Calculated properties

Formula  Symmetry  Case  Functional  Remark  Result
tungsten carbide (WC)  P-6m2  isostructural with WC, stretched biaxially to equal strains in the (11-20) plane, thickness free to change  DFT (r2SCAN)  past the first instability in r2SCAN  length of the most stretched W–C bond at 12% biaxial strain 2.523 Å; length of the most stretched W–C bond at 14% biaxial strain 2.607 Å; length of the most stretched W–C bond at 16% biaxial strain 2.712 Å; length of the most stretched W–C bond at 18% biaxial strain 3.000 Å
Ni  Fm-3m  W–vacancy pair, in the most stable geometry along its diffusion pathway  DFT (PBEsol)  -  local moment of the impurity atom -0.2 μ_B; defect-induced magnetic moment change ΔM -5.7 μ_B
amorphous Ga-Zn oxide (Ga:Zn = 5:1)  -  Ga atom (bonded to 4 O; to 5 O without the defect; 3.89 Å from the defect) at an O vacancy (charge +2; the missing O was bonded to 2 Ga and 1 Zn; nearest metals Ga at 2.1 Å, Ga at 2.5 Å, Zn at 2.6 Å, Ga at 2.9 Å and Ga at 3.3 Å)  DFT (r2SCAN)  such values missed their lab check; a learned potential made the glass; includes a lasting rearrangement of the glass  quadrupole interaction constant C_Q of the ⁷¹Ga nucleus -19.6 MHz; quadrupolar asymmetry 0.52
nitrogen vacancy (V_N) close to the interface of single-layer WSe₂ with h-BN  -  5.1 Å into the h-BN from interface 1, at a site bonded to 3 B, Fermi level at the VBM of monolayer WSe2, against N2 molecules  HISS  one site in one model; includes a wider rearrangement of the stack; not checked against measurements  formation energy (q = +1) 6.66 eV
fluorinated α-Al₂O₃ (0001) surface with an F coverage of 10.2 nm⁻²  -  ligand transfer F* + SiCl4 → Cl* + SiFCl3, which hands Cl to a top Al atom (originally bonded to 2 O and 2 F; already with 1 Cl in place of as many F), 1.37 nm² surface cell  transition-state theory on r²SCAN+rVV10  this method missed its lab check on barriers; a lower path may exist; the products lie above the transition state; the starting surface has a lower form  log10 of the rate of passing over the activation barrier in s⁻¹ per available site, gas reactant at 1 Torr, 150 °C -16.0; log10 of the rate of passing over the activation barrier in s⁻¹ per available site, gas reactant at 1 Torr, 250 °C -12.8; log10 of the rate of passing over the activation barrier in s⁻¹ per available site, gas reactant at 1 Torr, 350 °C -10.6; base-10 logarithm of the forward rate constant in s⁻¹ at 150 °C, with the adsorbed state as the initial state -8.9; base-10 logarithm of the forward rate constant in s⁻¹ at 250 °C, with the adsorbed state as the initial state -5.0; base-10 logarithm of the forward rate constant in s⁻¹ at 350 °C, with the adsorbed state as the initial state -2.4
a single Mg adatom on Rh(100)  -  -  DFT (PBEsol)  the same calculation in r2SCAN+rVV10 missed its lab check on metal adatoms  Ead, free-atom reference (negative for exothermic adsorption) -3.180 eV
isolated aluminum adatom on the (110) surface of copper subjected to 3% tensile biaxial strain  -  -  RPBE  the same calculation in r2SCAN+rVV10 missed its lab check on metal adatoms; the adatom is metastable, as it's lower once it enters or rearranges the surface  Ead, free-atom reference (negative for exothermic adsorption) -3.348 eV
low-density amorphous structure of InGaZnO₄ at 4.75 grams per cubic centimetre  -  In atom (with a share of the trapped electrons; neighbours O at 2.11, 2.15, 2.15 and 2.17 Å; nearest metal Ga at 3.03 Å; 2.01 Å from the defect) at an O vacancy (charge 0; the missing O was bonded to 2 In and 1 Ga; nearest metals Ga at 1.4 Å, In at 2.0 Å, In at 2.0 Å, Ga at 3.1 Å and Zn at 3.1 Å)  HSE06 ΔSCF on r²SCAN geometries  not checked against measurements; a learned potential made the glass  XPS chemical shift ΔEb of the In 3d level relative to its mean in the defect-free film -0.70 eV
BN  F-43m  Si on B's site next to a vacancy of N, in its lowest form at each charge  DD-r²SCAN  not checked against measurements  (2+/+) thermodynamic transition level above the valence band edge 2.94 eV; shift per unit pressure of the (+2/+1) defect level measured from the valence band edge, ET − EV -8 meV/GPa; shift per unit pressure of the (+2/+1) trap depth measured from the conduction band edge, EC − ET 12 meV/GPa
silicon and cerium co-doped HfO₂, monoclinic P21/c polymorph, 6.25% and 6.25% of cation sites respectively  -  relaxed lattice parameters and positions (zero stress), one Hf₂₈Si₂Ce₂O₆₄ SQS, no configurational averaging  DFT (PBEsol)  not checked against measurements  energy difference from the polar Pca2_1 phase, E − E(Pca2_1) -49.6 meV per formula unit
reaction Mo((CH3)3CN)2(N(CH3)2)2* → Mo((CH3)3CN)2(N(CH3)2)* + N(CH3)2* on Si-terminated tetragonal MoSi2(112) precovered with 4.8 Cl per nm²  -  surface cell area 1.65 nm²  harmonic transition-state theory on optB88-vdW//rev-vdW-DF2  the same calculation in rev-vdW-DF2 missed its lab check on clean surfaces' barriers; the surface itself rearranges; the layer rearranges into a higher form than its reference, and a lower one may exist; any barrier to entering the layer is left out; may be too fast, as any rise to the separated fragments isn't counted  log10 of the reactive uptake coefficient at 300 °C, excluding site blocking by the layer -6.5
a-In–Ga–Zn–O with cation ratio In:Ga:Zn = 1:4:1  -  O atom (neighbours Ga at 1.83 Å (which has 4 O), Ga at 1.90 Å (5 O), Zn at 2.20 Å (5 O)), defect-free quenched model 4 in its rearranged, lower-energy state, convolved with a 1 eV broadening function, energy axis calibrated on the observed ZnO peak  r²SCAN with a full core hole  not checked against measurements; a learned potential made the glass  oxygen K-edge photoabsorption cross section at peak 1 of 3 1.44 Mb; σ_abs at O K-edge peak 2 of 3 0.62 Mb; oxygen K-edge X-ray absorption cross section at peak 3 of 3 0.61 Mb